DFT results

Calculations on Mn1 N1 O2 Ta1 in Cc, #9 with r²SCAN yield a magnetic moment of 0.00 Bohr magnetons per atom.
With r²SCAN+U, we obtain for KCoO2 in P3121 a magnetic moment of 0.00 Bohr magnetons per atom.
With PBE, we obtain for Gd1 Pt9 in Cmmm, #65 a magnetic moment of 0.00 Bohr magnetons per atom.
Calculations on Al1 Li1 Na2 P2 in P-4m2, #115 with r²SCAN yield a magnetic moment of 0.00 Bohr magnetons per atom.
With r²SCAN, we obtain for Ce1 La2 O5 in Pnma, #62 a magnetic moment of 0.00 Bohr magnetons per atom.
Calculations on O1 Rb2 in Pnma, #62 with r²SCAN yield a magnetic moment of 0.00 Bohr magnetons per atom.
Calculations on Ag1 Au2 Bi2 Rb3 in C2/m, #12 with r²SCAN+rVV10 yield a magnetic moment of 0.00 Bohr magnetons per atom.
Calculations on Ca1 Co1 O6 Te2 in P21/c, #14 with PBE+U yield a magnetic moment of 0.00 Bohr magnetons per atom.
With r²SCAN, we obtain for Al1 Co2 Ge1 Si1 in P3m1, #156 a magnetic moment of 0.00 Bohr magnetons per atom.
With r²SCAN, we obtain for Rh1 Ru1 U1 Zn1 in P4/nmm, #129 a magnetic moment of 0.42 Bohr magnetons per atom.
Calculations on Be1 F3 Na1 in P213, #198 with r²SCAN yield a magnetic moment of 0.00 Bohr magnetons per atom.
With HSE06, we obtain for F6 Hf2 N1 Na1 in C2/m, #12 a magnetic moment of 0.00 Bohr magnetons per atom.
Calculations on Gd1 Hf1 I5 Te1 in P1, #1 with r²SCAN yield a magnetic moment of 0.88 Bohr magnetons per atom.
With r²SCAN, we obtain for Li2HgO2 in Pmm2 a magnetic moment of 0.00 Bohr magnetons per atom.
With r²SCAN+U+rVV10, we obtain for Ba1 La1 Mn1 O4 in I4mm, #107 (remark: the magnetic order is undecided) a magnetic moment of 0.57 Bohr magnetons per atom.
Calculations on Cd1 Cl4 Cs2 in Cmcm, #63 with PBE yield a magnetic moment of 0.00 Bohr magnetons per atom.
With HSE06, we obtain for B2 P1 S1 in P-3m1, #164 a magnetic moment of 0.00 Bohr magnetons per atom.
With r²SCAN, we obtain for HfMn6Sn4As2 in P6/mmm a magnetic moment of 0.00 Bohr magnetons per atom.
Calculations on Au1 F6 K2 Mo1 in P-3m1, #164 with r²SCAN+U yield a magnetic moment of 0.00 Bohr magnetons per atom.
Calculations on SrNi in Cmcm with r²SCAN yield a magnetic moment of 0.00 Bohr magnetons per atom.
Calculations on As6 Mn6 Na5 in Cmm2, #35 with PBE yield a magnetic moment of 0.00 Bohr magnetons per atom.
Calculations on F12 Mn4 Rb3 in P4/mmm, #123 with r²SCAN (remark: the magnetic order is undecided) yield a magnetic moment of 0.00 Bohr magnetons per atom.
With r²SCAN, we obtain for Ag1 Bi2 Cu1 Se4 in Imma, #74 a magnetic moment of 0.00 Bohr magnetons per atom.
With r²SCAN, we obtain for Ca1 P2 Sn2 in R-3m, #166 a magnetic moment of 0.00 Bohr magnetons per atom.